Computed values

With GGA-PBEsol, we obtain for the (11-20) surface of LaAuSn (P63mc) (7.1 Å film) a calculated band gap of 0.00 eV.